{"formula": "Hf2PdCu2", "sg": "No. 127", "case": "Ag(Pd), substituted fraction x = 1/6", "xc": "r2SCAN meta-GGA", "substitution energy [eV]": 1.11}
{"formula": "CuAu-type NbIr", "case": "Na(Nb), substituted fraction x = 1/16", "xc": "r2SCAN meta-GGA", "substitution energy [eV]": 2.83}
{"formula": "CrAu8", "sg": "No. 139", "case": "Pd(Au) (next to 10 Au and 2 Cr), substituted fraction x = 1/24", "xc": "DFT (PBEsol)", "substitution energy [eV]": -0.35}
{"formula": "Mo3N2", "sg": "R-3m", "case": "P substituting for N, 1 in 14", "xc": "DFT-LDA", "remark": "doubtful: it includes the strain energy of another functional's geometry", "substitution energy [eV]": 2.41}
{"formula": "rock-salt TiC", "sg": "Fm-3m", "case": "Cu substituting for Ti, 1 in 16", "xc": "PET-OMat-S (machine-learned potential)", "substitution energy [eV]": 5.92}
{"formula": "MgHgTe2", "sg": "No. 122", "case": "As(Te), substituted fraction x = 1/20", "xc": "MACE-MPA-0 (machine-learned potential)", "substitution energy [eV]": 1.01}
{"formula": "Ca3PtNi8", "sg": "No. 166", "case": "Ba(Ca) (20-fold site), substituted fraction x = 1/9", "xc": "r²SCAN+rVV10", "remark": "doubtful: it includes the strain energy of another functional's geometry", "substitution energy [eV]": 1.24}
{"formula": "CZSiS (Cu2ZnSiS4)", "sg": "No. 7", "case": "Ga(Si), substituted fraction x = 1/4", "xc": "PET-OMat-S (machine-learned potential)", "substitution energy [eV]": -0.06}
{"formula": "chalcopyrite InGaSb2", "case": "Zn(In), substituted fraction x = 1/8", "xc": "DFT-LDA", "remark": "doubtful: it includes the strain energy of another functional's geometry", "substitution energy [eV]": 0.32}
{"formula": "InGa4Al3P8", "sg": "No. 6", "case": "Sn(Ga) (site 3 of 3), substituted fraction x = 1/8", "xc": "MACE-MPA-0 (machine-learned potential)", "substitution energy [eV]": 1.05}
{"formula": "Hf2Zr7", "sg": "No. 189", "case": "Ti(Hf), substituted fraction x = 1/6", "xc": "r2SCAN meta-GGA", "substitution energy [eV]": 0.07}
{"formula": "Cu3Au-type PtCu3", "case": "Mo(Pt), substituted fraction x = 1/8", "xc": "PET-OMat-S (machine-learned potential)", "substitution energy [eV]": 2.29}
{"formula": "Zr3O", "sg": "No. 182", "case": "Mo(Zr), substituted fraction x = 1/18", "xc": "PET-OMAD-S (machine-learned potential)", "substitution energy [eV]": 1.72}
{"formula": "Fr3K2AgSb2", "sg": "R-3m", "case": "P substituting for Sb, 1 in 8", "xc": "DFT (PBEsol)", "substitution energy [eV]": 0.69}
{"formula": "Ni3C", "sg": "R-3c", "case": "F substituting for C, 1 in 8", "xc": "TM", "remark": "doubtful: it includes the strain energy of another functional's geometry", "substitution energy [eV]": 0.60}
{"formula": "rock-salt lead monoselenide", "case": "Hf(Pb), substituted fraction x = 1/16", "xc": "DFT-LDA", "remark": "doubtful", "substitution energy [eV]": -0.61}
{"formula": "ZrInSb2", "sg": "No. 38", "case": "Y(Zr), substituted fraction x = 1/6", "xc": "DFT (PBEsol)", "substitution energy [eV]": -0.69}
{"formula": "Pt3CuAl2", "sg": "No. 123", "case": "Ag(Cu), substituted fraction x = 1/4", "xc": "PET-OMat-S (machine-learned potential)", "substitution energy [eV]": 0.32}
{"formula": "Sc5GaN6", "sg": "No. 47", "case": "O(N) (site 2 of 4), substituted fraction x = 1/24", "xc": "DFT-LDA", "remark": "doubtful: it includes the strain energy of another functional's geometry", "substitution energy [eV]": -3.11}
{"formula": "Y2PdAu3Al4", "sg": "No. 115", "case": "Pt(Pd), substituted fraction x = 1/4", "xc": "DFT (PBEsol)", "substitution energy [eV]": -0.36}
{"formula": "RhPt4", "sg": "No. 166", "case": "Pd(Pt) (next to 12 Pt), substituted fraction x = 1/28", "xc": "PET-MAD-S 1.6 (machine-learned potential)", "substitution energy [eV]": -0.18}
{"formula": "zinc monoxide (ZnO)", "case": "Hf(Zn), substituted fraction x = 1/18", "xc": "MACE-MPA-0 (machine-learned potential)", "substitution energy [eV]": -2.62}
{"formula": "Pd3In", "sg": "No. 221", "case": "Be(Pd), substituted fraction x = 1/24", "xc": "DFT-LDA", "remark": "doubtful: it includes the strain energy of another functional's geometry", "substitution energy [eV]": -0.29}
{"formula": "CuIn2AsSe2", "sg": "No. 119", "case": "Br(Se), substituted fraction x = 1/10", "xc": "HSE06 hybrid DFT", "remark": "doubtful: it includes the strain energy of another functional's geometry", "substitution energy [eV]": 0.91}